Simulation summary

Q: What does r2SCAN+U give for Ca3Mo2O7 (Cc) (at 300 K)?
A: The heat-carrier mean free path (median) is 42 nm, the median vg (heat carriers) is 3.5 km s⁻¹ and the median lifetime of heat-carrying phonons is 11 ps.

Task: estimate the r2SCAN meta-GGA result for Co3MnTe4 (P-43m) (at 300 kelvin).
Answer: heat-carrier mean free path (median) 56 nm, median vg (heat carriers) 1.5 km s⁻¹ and median lifetime of heat-carrying phonons 35 ps